PBE0-D3(BJ) on r2SCAN+rVV10 geometries gives the reaction Si-CH3 + HBr → Si-Br + CH4 of one molecule with one Si-CH3 bond in porous organosilicate glass (SiCOH) with two methyl groups to three Si (modelled as Si27C18O45H54) (at one 1.84 Å bond picked for a low transition state, with the attacked Si bonded to 3 O and 1 C, and the leaving C to 3 H and 1 Si at angles of 111°, 111° and 112° to the bond) (remark: not checked against measurements; the glass is a bond-switching model) a relative energy ΔE of the reactant complex (free gas + empty glass = 0) of -0.45 eV.

PBE0-D3(BJ) on r2SCAN+rVV10 geometries gives the reaction Si-Si + H2 → Si-H + H-Si of one molecule with one Si-Si bond in silicon-rich hydrogenated amorphous silicon nitride (SiN:H) with 13% H (modelled as Si52N56H16) (at one 2.26 Å bond picked for a low transition state, with the attacked Si bonded to 3 N and 1 Si, and the leaving Si to 3 N and 1 Si at angles of 96°, 109° and 122° to the bond) (remark: not checked against measurements; the glass is a bond-switching model) a relative energy ΔE of the reactant complex (free gas + empty glass = 0) of -0.19 eV.

r2SCAN+rVV10 gives the reaction B-O + H2 → B-H + H-O of one molecule with one B-O bond in amorphous Si30B8O72 (borosilicate glass, 4 B : 15 Si) (at one 1.37 Å bond picked as typical, with the attacked B bonded to 3 O, and the leaving O to 1 B and 1 Si at an angle of 118° to the bond) (remark: not checked against measurements; the glass is a bond-switching model) a relative energy ΔE of the reactant complex (free gas + empty glass = 0) of 0.54 eV.

rev-vdW-DF2 on r2SCAN+rVV10 geometries predicts that the reaction Hf-O + HCl → Hf-Cl + H-O of one molecule with one Hf-O bond in amorphous Hf2Si2O5N2 (at one 2.02 Å bond picked for a low transition state, with the attacked Hf bonded to 3 O and 2 N, and the leaving O to 1 Si and 1 Hf at an angle of 104° to the bond) (remark: not checked against measurements; a learned potential made the glass; the search is unsure in glasses with a metal) has a relative energy ΔE of the reactant complex (free gas + empty glass = 0) of 0.28 eV.

r2SCAN+rVV10 predicts that the reaction Si-N + CH3OH → Si-OCH3 + H-N of one molecule with one Si-N bond in amorphous Si2N2O network (at one 1.75 Å bond picked as typical, with the attacked Si bonded to 1 O and 3 N, and the leaving N to 3 Si at angles of 87° and 134° to the bond) (remark: not checked against measurements; a learned potential made the glass; other bonds change too) has a relative energy ΔE of the reactant complex (free gas + empty glass = 0) of -0.70 eV.

r2SCAN+rVV10 predicts that the reaction Si-Si + HBr → Si-Br + H-Si of one molecule with one Si-Si bond in amorphous SiOₓ with x = 1.75 (modelled as Si40O70) (at one 2.32 Å bond picked as typical, with the attacked Si bonded to 3 O and 1 Si, and the leaving Si to 2 O and 2 Si at angles of 106°, 106° and 117° to the bond) (remark: not checked against measurements; the glass is a bond-switching model) has a relative energy ΔE of the reactant complex (free gas + empty glass = 0) of 1.74 eV.

r2SCAN+rVV10 gives the reaction Si-O + H2 → Si-H + H-O of one molecule with one Si-O bond in amorphous Zn2SiO4 network (at one 1.6 Å bond picked for a low transition state, with the attacked Si bonded to 4 O, and the leaving O to 1 Si and 1 Zn at an angle of 109° to the bond) (remark: not checked against measurements; a learned potential made the glass; the search is unsure in glasses with a metal) a relative energy ΔE of the reactant complex (free gas + empty glass = 0) of -0.03 eV.

r2SCAN+rVV10 gives the reaction Al-N + H2S → Al-SH + H-N of one molecule with one Al-N bond in amorphous AlN network (at one 1.84 Å bond picked for a low transition state, with the attacked Al bonded to 4 N, and the leaving N to 4 Al at angles of 87°, 119° and 125° to the bond) (remark: not checked against measurements; a learned potential made the glass; other bonds change too; the search is unsure in glasses with a metal) a relative energy ΔE of the reactant complex (free gas + empty glass = 0) of 1.28 eV.

r2SCAN+rVV10 gives the reaction Ge-Ge + HCl → Ge-Cl + H-Ge of one molecule with one Ge-Ge bond in amorphous GeSe network (at one 2.58 Å bond picked for a low transition state, with the attacked Ge bonded to 3 Se and 1 Ge, and the leaving Ge to 1 Se and 2 Ge at angles of 93° and 97° to the bond) (remark: not checked against measurements; a learned potential made the glass) a relative energy ΔE of the reactant complex (free gas + empty glass = 0) of 0.33 eV.

r2SCAN+rVV10 predicts that the reaction Ti-O + CH3OH → Ti-OCH3 + H-O of one molecule with one Ti-O bond in amorphous TiO2 network (at one 1.93 Å bond picked for a low product, with the attacked Ti bonded to 5 O, and the leaving O to 2 Ti at an angle of 155° to the bond) (remark: not checked against measurements; a learned potential made the glass; other bonds change too; the search is unsure in glasses with a metal; includes a lasting rearrangement of the glass) has a relative energy ΔE of the reactant complex (free gas + empty glass = 0) of -0.35 eV.

r2SCAN+rVV10 predicts that the reaction Si-O + H2S → Si-SH + H-O of one molecule with one Si-O bond in fluorosilicate glass (SiOF) with 7% F (modelled as Si36F8O68) (at one 1.62 Å bond picked as typical, with the attacked Si bonded to 4 O, and the leaving O to 2 Si at an angle of 142° to the bond) (remark: not checked against measurements; the glass is a bond-switching model) has a relative energy ΔE of the reactant complex (free gas + empty glass = 0) of -0.49 eV.

r2SCAN on r2SCAN+rVV10 geometries gives the reaction Si-C + CH3OH → Si-OCH3 + H-C of one molecule with one Si-C bond in Si32C16O48H32 supercell representing OSG (SiCOH) with one CH2 bridge per three oxygen bridges (at one 1.85 Å bond picked as typical, with the attacked Si bonded to 2 O and 2 C, and the leaving C to 2 H and 2 Si at angles of 109°, 109° and 110° to the bond) (remark: not checked against measurements; the glass is a bond-switching model) a relative energy ΔE of the reactant complex (free gas + empty glass = 0) of 0.17 eV.

r2SCAN+rVV10 predicts that the reaction Zn-O + NH3 → Zn-NH2 + H-O of one molecule with one Zn-O bond in amorphous ZnSnO3 network (at one 1.92 Å bond picked for a low transition state, with the attacked Zn bonded to 4 O, and the leaving O to 2 Zn and 1 Sn at angles of 123° and 125° to the bond) (remark: not checked against measurements; a learned potential made the glass; other bonds change too; the search is unsure in glasses with a metal) has a relative energy ΔE of the reactant complex (free gas + empty glass = 0) of 0.12 eV.

r2SCAN on r2SCAN+rVV10 geometries gives the reaction Si-CH3 + H2S → Si-SH + CH4 of one molecule with one Si-CH3 bond in organosilica glass (SiCOH) with Si:CH3 = 3:1 (model composition Si30C10O55H30) (at one 1.84 Å bond picked for a low transition state, with the attacked Si bonded to 3 O and 1 C, and the leaving C to 3 H and 1 Si at angles of 111°, 111° and 111° to the bond) (remark: not checked against measurements; the glass is a bond-switching model) a relative energy ΔE of the reactant complex (free gas + empty glass = 0) of -0.14 eV.

PBE0-D3(BJ) on r2SCAN+rVV10 geometries predicts that the reaction Si-O + CH3OH → Si-OCH3 + H-O of one molecule with one Si-O bond in amorphous SiOCN with 11 at.% H (Si40O40N18C10H14 model) (at one 1.63 Å bond picked for a low transition state, with the attacked Si bonded to 4 O, and the leaving O to 2 Si at an angle of 156° to the bond) (remark: not checked against measurements; the glass is a bond-switching model) has a relative energy ΔE of the reactant complex (free gas + empty glass = 0) of -0.80 eV.

r2SCAN on r2SCAN+rVV10 geometries gives the reaction C=C + NH3 → C(NH2)-CH of one molecule with one C=C bond in hydrogenated amorphous carbon (a-C:H) with 36% H (modelled as C96H54) (at one 1.35 Å bond picked as typical, with the attacked C bonded to 3 C, and the double bond's other C to 1 H and 2 C at angles of 120° and 124° to the bond) (remark: not checked against measurements; the glass is a bond-switching model) a relative energy ΔE of the reactant complex (free gas + empty glass = 0) of -0.22 eV.